{"formula": "cinnabar-type HgSe", "case": "Hg on the Se site (Hg_Se)", "xc": "HSE06", "remark": "further charges may be stable", "(2+/0) transition level above the valence band [eV]": 1.05, "(2+/0) transition level below the conduction band [eV]": 0.38}
{"formula": "Ag2Se4SiZn", "sg": "I-4", "case": "Se vacancy (V_Se)", "xc": "r2SCAN with HSE06 band edges", "(2+/0) transition level above the valence band [eV]": 0.58, "(2+/0) transition level below the conduction band [eV]": 1.39}
{"formula": "CuHfInS4", "sg": "Imma", "case": "In on the Hf site (In_Hf)", "xc": "DD-RSH-CAM", "acceptor ionization energy (0/−) [eV]": 0.02, "(0/−) acceptor level below the conduction band [eV]": 1.63}
{"formula": "α-CaAlF5", "sg": "C2/c", "case": "interstitial F", "xc": "r2SCAN with HSE06 band edges", "(+/0) donor level above the valence band [eV]": 0.88, "donor ionization energy (+/0) [eV]": 8.75, "acceptor ionization energy (0/−) [eV]": 3.06, "(0/−) acceptor level below the conduction band [eV]": 6.58}